Calculated properties

Crystal, Symmetry, Case, Functional, Result
Sc2TeSe, "R3m, rhombohedral", "I_Te, 14.3% I-doped", DFT-r2SCAN, D(E) averaged from about 0.4 eV below to about 0.4 eV above E_F 0.570 states/eV per atom
LaRhGa, "P4/nmm, tetragonal", "Ge_Ga, 1 in every 8 substituted", DFT-r2SCAN, D(E) averaged from about 0.4 eV below to about 0.4 eV above E_F 0.657 states/eV per atom
Ir2Ga, "P2/m, monoclinic", "Co_Ir (next to 6 Ga and 7 Ir), 1 in every 16 substituted", r2SCAN+rVV10, D(E) averaged from about 0.4 eV below to about 0.4 eV above E_F 0.548 states/eV per atom
CuNi2TeO6, "R3, rhombohedral", -, DFT-PBEsol, D(E) averaged from about 0.4 eV below to about 0.4 eV above E_F 0.442 states/eV per atom; spin polarization around the Fermi energy -56.68 %; maximum atom-resolved spin moment 1.397 Bohr magnetons
TiMoSi, "Pnma, orthorhombic", -, TM, D(E) averaged from about 0.4 eV below to about 0.4 eV above E_F 0.509 states/eV per atom
HfNbAu, P4/nmm, "neutral Hf-on-Au antisite, 24-atom cell", DFT-PBEsol, D(E) averaged from about 0.4 eV below to about 0.4 eV above E_F 0.828 states/eV per atom
Ti2Ni2Al, "P4/mbm, tetragonal", -, DFT-HSE06, D(E) averaged from about 0.4 eV below to about 0.4 eV above E_F 0.437 states/eV per atom
Ti8C5O3, R-3m, "neutral O vacancy, 32-atom cell", DFT-PBEsol, D(E) averaged from about 0.4 eV below to about 0.4 eV above E_F 0.342 states/eV per atom
SrLa3Au4, P4/mmm, "neutral Sr-on-La antisite (site 2 of 3), 32-atom cell", AM05, D(E) averaged from about 0.4 eV below to about 0.4 eV above E_F 0.788 states/eV per atom
Fe2CuAl3, "P4/mmm, tetragonal", -, DFT-r2SCAN, D(E) averaged from about 0.4 eV below to about 0.4 eV above E_F 0.749 states/eV per atom; spin polarization around the Fermi energy -50.51 %; maximum atom-resolved spin moment 1.682 Bohr magnetons
tetragonal yttrium dicarbide, "I4/mmm, tetragonal", "Br_C, 1 in every 16 substituted", DFT-PBEsol, D(E) averaged from about 0.4 eV below to about 0.4 eV above E_F 0.260 states/eV per atom
SnSi3, P3m1, "neutral Sn vacancy (site 2 of 3), 36-atom cell", DFT-PBEsol, D(E) averaged from about 0.4 eV below to about 0.4 eV above E_F 0.193 states/eV per atom
BaCaMg, "I4mm, tetragonal", "Cu_Mg, 1 in every 9 substituted", DFT-PBEsol, D(E) averaged from about 0.4 eV below to about 0.4 eV above E_F 1.075 states/eV per atom
PtZn3, "Pm-3m, cubic", "Mn_Pt, 1 in every 8 substituted", HISS, D(E) averaged from about 0.4 eV below to about 0.4 eV above E_F 0.212 states/eV per atom; spin polarization around the Fermi energy 8.60 %; net spin magnetic moment per cell 3.816 Bohr magnetons; maximum atom-resolved spin moment 4.328 Bohr magnetons
Ta4BiS7, Cm, middle pair, HSE12s, D(E) averaged from about 0.4 eV below to about 0.4 eV above E_F 0.417 states/eV per atom
HfZrV4, "F-43m, cubic", "Hf_V^×, 24 atoms per supercell", DFT-PBEsol, D(E) averaged from about 0.4 eV below to about 0.4 eV above E_F 1.707 states/eV per atom